r²SCAN gives Li4SrAs2 [R-3m, no. 166] a NN Li–As separation of 2.55 Å and a NN Sr–As separation of 3.29 Å.

r²SCAN gives Ba2GaSn [P21/m, no. 11] a NN Ga–Sn separation of 2.86 Å and a NN Ba–Ga separation of 3.53 Å.

r²SCAN predicts that MgAg6Zn8 [R-3, no. 148] has a smallest zinc–zinc separation d_min of 2.54 Å, a NN Ag–Zn separation of 2.56 Å and a NN Mg–Ag separation of 2.80 Å.

r2SCAN+rVV10 predicts that Y8Sb3PTe4 [R-3m, no. 166] has a NN Y–P separation of 2.85 Å, a NN Y–Sb separation of 3.00 Å and a NN Y–Te separation of 3.10 Å.

r²SCAN gives YPtAl [Pnma] a NN Pt–Al separation of 2.59 Å and a NN Y–Pt separation of 2.86 Å.

r²SCAN gives Pd9GaSn2 [I4mm, no. 107] a smallest palladium–palladium separation d_min of 2.70 Å, a NN Pd–Ga separation of 2.71 Å and a NN Pd–Sn separation of 2.80 Å.

r²SCAN predicts that YSc5Ga6 [Immm, no. 71] has a NN Sc–Ga separation of 2.86 Å and a NN Y–Ga separation of 2.99 Å.

r2SCAN+rVV10 predicts that CsAs [P-62m, no. 189] has a smallest arsenic–arsenic separation d_min of 2.45 Å and a NN Cs–As separation of 3.51 Å.

r2SCAN+rVV10 gives K2Au2ThTe4 [C2/m, no. 12] a NN Au–Te separation of 2.71 Å, a NN Th–Te separation of 3.17 Å and a NN K–Te separation of 3.46 Å.

r²SCAN predicts that ZrFeAl4 [Pmma, no. 51] has a NN Fe–Al separation of 2.30 Å and a NN Zr–Fe separation of 2.64 Å.

r2SCAN+rVV10 gives Fr2PuO2Cl4 [C2/m] a NN Pu–O separation of 1.75 Å, a NN Pu–Cl separation of 2.66 Å and a NN Fr–O separation of 3.39 Å.

r2SCAN+rVV10 gives C6H6NO8PrS [P-1, no. 2] a NN Pr–O separation of 2.41 Å.

r²SCAN predicts that Zr5Al4 [P63/mcm] has a NN Zr–Al separation of 2.85 Å and a smallest zirconium–zirconium separation d_min of 2.90 Å.

r2SCAN+rVV10 gives Tl3Sc3ZrTe8 [R-3m, no. 166] a NN Sc–Te separation of 2.92 Å, a NN Zr–Te separation of 2.94 Å and a NN Tl–Te separation of 3.38 Å.

r²SCAN gives Na2Au [I4/mcm, no. 140] a smallest gold–gold separation d_min of 2.81 Å and a NN Na–Au separation of 3.04 Å.

r²SCAN gives Ga2O(PO4) [P-1, no. 2] a NN P–O separation of 1.51 Å and a NN Ga–O separation of 1.86 Å.